Simulation summary

Q: What does r²SCAN with HSE06 band edges give for interstitial N in Ca3BN3 (P4/mmm)?
A: The transition level above valence band (-2/-3) is 1.03 eV and the transition level below conduction band (-2/-3) is 0.30 eV.

Task: estimate the r²SCAN with HSE06 band edges result for beryllium replacing boron (Be_B) in GaAg2BO4 (I-4) (assuming phase equilibrium with the bulk decomposition products) (remark: further charges may be stable).
Answer: formation energy with Fermi level at valence band top (charge 0) 0.70 eV and formation energy with Fermi level at valence band top (charge -1) 1.90 eV

Task: estimate the DFT (r2SCAN) result for the (10-10) surface of YRhSn (P-62m) (ending in Y over Rh).
Answer: work function 3.5 eV

Q: What does DFT (r2SCAN) give for a chemically disordered alloy of LuV0.75As0.25O4 (I41/amd)?
A: The mixing energy is -0.4 meV/atom, the interaction parameter is -0.012 eV per shared site, the density is 6.45 g/cm³ and the volume above Vegard's law is 0.0 %.

Q: What does DFT (r2SCAN) give for a (001)-oriented surface of CrMnCuO4 (Imma) (terminated by Cu over 2 O, from the bulk band edges)?
A: The electron affinity is 3.9 eV.

Task: estimate the DFT (r2SCAN) result for a (001)-oriented surface of La10S19 (P42/n) (terminated by 2 S over S, from the bulk band edges).
Answer: ionization potential 5.6 eV

Q: What does DD-RSH-CAM give for fluorine replacing selenium (F_Se) in Mo2SeS3 (P3m1) (remark: further charges may be stable)?
A: The transition level above valence band (+1/0) is 0.55 eV and the transition level below conduction band (+1/0) is 0.65 eV.

Q: What does hybrid DFT (HSE06) give for a (100)-oriented surface of NiCs3F7 (P4/mbm) (terminated by Cs over F, from the bulk band edges)?
A: The ionization potential is 7.1 eV.

Task: estimate the DFT (r2SCAN) result for a dilute Zr impurity in Pd4Li15 (I-43d) (remark: it replaces Li; with a chemical potential of -0.05 eV for the replaced atom).
Answer: heat of solution from its element 0.25 eV

Task: estimate the DFT (r2SCAN) result for a (0001)-oriented surface of AlFe4VSi2 (R-3m) (terminated by Al over Fe, from the bulk band edges).
Answer: electron affinity 4.0 eV

Q: What does r²SCAN+rVV10 with HSE06 band edges give for tellurium replacing arsenic (Te_As) in Ba3Si2As4 (C2/c) (at (0.24, 0.43, 0.25), Wyckoff 8f)?
A: The transition level above valence band (+1/0) is 1.31 eV and the transition level below conduction band (+1/0) is 0.02 eV.

Q: What does r²SCAN+rVV10 give for CaPO3F·2H2O (P-1)?
A: The exfoliation energy without relaxing the layer is 57.6 meV/Å², the layer spacing in the crystal is 7.63 Å and the shortest contact between layers is 1.71 Å.

Q: What does r²SCAN with HSE06 band edges give for a hydrogen interstitial (H_i) in Ca2Pb (dicalcium plumbide) (Pnma) (growth conditions giving the lowest defect formation energy)?
A: The formation energy with Fermi level in mid gap is 0.45 eV.

Q: What does DFT (r2SCAN) give for a (112)-oriented surface of Pd5SbAs (P4/mmm) (terminated by 2 Pd over PdSbAs)?
A: The work function is 4.8 eV.

Q: What does DFT (r2SCAN) give for a (0001)-oriented surface of Sn2In3IrCa3 (P-62m) (terminated by In3Sn2 over Ca3Ir)?
A: The work function is 4.7 eV.

Task: estimate the r²SCAN+rVV10 result for a (10-11)-oriented surface of Sn3Sr14As12 (R3) (terminated by Sr over As, from the bulk band edges).
Answer: ionization potential 3.9 eV

Q: What does r²SCAN+rVV10 with HSE06 band edges give for the aluminum vacancy (V_Al) in Al2CuAgTe4 (I-42m) (remark: further charges may be stable)?
A: The unpaired electrons (charge -1) is 2, the unpaired electrons (charge -2) is 1 and the unpaired electrons (charge -3) is 0.00.

Q: What does DFT (r2SCAN) give for double perovskite strontium copper tellurate?
A: The formation energy is -2.0 eV/atom.

Task: estimate the DFT (r2SCAN) result for a (100)-oriented surface of SrGa2O4 (strontium gallate) (P21/c) (terminated by O over Sr).
Answer: surface energy 1.1 J/m2

Task: estimate the DFT (r2SCAN) result for VTi5C6 (C2/m).
Answer: nearest neighbours (V–C) 2.12 Å and nearest neighbours (Ti–C) 2.15 Å

Task: estimate the hybrid DFT (HSE06) result for N on O's site next to Zn on Sn's site in rutile SnO2 (P42/mnm) (remark: N_O–Zn_Sn(+5) may not be converged).
Answer: transition level above valence band (+5/+3) 0.09 eV and transition level below conduction band (+5/+3) 2.75 eV

Q: What does hybrid DFT (HSE06) give for a (203)-oriented surface of Zr4YO9 (P1) (terminated by Zr2O4 over YZrO3, from the bulk band edges)?
A: The ionization potential is 2.8 eV.

Q: What does DD-RSH-CAM give for a hydrogen interstitial (H_i) in SnZnP14 (Pnma)?
A: The transition level above valence band (+1/-1) is 1.42 eV and the transition level below conduction band (+1/-1) is 0.46 eV.

Task: estimate the DFT (r2SCAN) result for a (001)-oriented surface of PtCo (Pmma) (terminated by Pt over Co).
Answer: tensile surface stress averaged over directions 2.4 N/m